DFT results

The Cu-Al pair (Cu_{i}–Al_{Hf}) in m-hafnium(IV) oxide (charge -1, spin 1/2, about C1 symmetry, nucleus: O with 4 Hf at 2.13 to 2.28 Å, 3.04 Å from the atom with the most spin) was studied in DFT-HSE06 (remark: this charge is never the stable one), where its integrated p spin density inside the atomic PAW sphere equals 0.028 electrons.
Within DFT-HSE06, the vacancy-Hf pair (VAl–HfAl) in sapphire (aluminum(III) oxide) (charge +2, spin 2, about C1 symmetry, nucleus: O with 4 Al at 1.87 to 1.98 Å, 4.84 Å from the atom with the most spin) (remark: the ground state is unsure) is found to have an integrated p spin density inside the atomic PAW sphere of 0.118 electrons.
Within DFT-HSE06, the vacancy-Ca pair (VO–CaZr) in m-zirconium(IV) oxide (charge -1, spin 1/2, on the O site with 3 Zr at a mean 2.09 Å, about C1 symmetry, nucleus: O with 2 Zr at 1.99 to 2.03 Å and 1 Ca at 2.29 Å, 3.68 Å from the atom with the most spin) is found to have an integrated p spin density inside the atomic PAW sphere of 0.007 electrons.